Within DFT-r2SCAN, MoAl$_4$ intermetallic [Im$\bar{3}$m, #229] is found to have a density of 3.34 g/cm³ and a cohesive energy of 4.05 eV/atom. Measurements on MoAl4 (Cm) find a density of 4.287 g/cm³ (X-ray).
CaMg$_2$Mn$_6$P$_6$ (calcium magnesium manganese phosphide) [P$\bar{3}$m1, #164] was studied in r2SCAN+rVV10, where its density equals 3.71 g/cm³, its energy above competing phases equals 93 meV/atom, its cohesive energy equals 3.88 eV/atom and its states at Fermi level equals 0.07 per eV per atom.
Within r2SCAN+rVV10, DyCrB$_4$ (dysprosium chromium boride) [Pbam, #55] is found to have a density of 7.32 g/cm³, an energy above competing phases of -121 meV/atom and a states at Fermi level of 0.04 per eV per atom.
calcite-type iron(III) borate [R$\bar{3}$c, #167] was studied in DFT-PBE, where its density equals 4.15 g/cm³, its energy above competing phases equals 48 meV/atom and its cohesive energy equals 5.88 eV/atom. As measured, it has a density of 4.28 g/cm³ (trigonal, 298 K, X-ray density).
ordered Rb$_{0.2}$K$_{0.8}$Cl [Cmmm, #65] was studied in r2SCAN+rVV10, where its density equals 1.99 g/cm³, its energy above competing phases equals 44 meV/atom and its cohesive energy equals 3.35 eV/atom.
Within r2SCAN+U+rVV10, potassium monoferrite [I$\bar{4}$2d, #122] is found to have a density of 3.41 g/cm³.
Rb2Sr4PbBi2 [P-3m1] was studied in DFT-r2SCAN, where its density equals 4.52 g/cm³, its energy above competing phases equals 13 meV/atom and its cohesive energy equals 2.58 eV/atom.
Cr5O9Cl6 [R3] was studied in r2SCAN+rVV10, where its density equals 2.57 g/cm³, its energy above competing phases equals 81 meV/atom and its cohesive energy equals 4.25 eV/atom.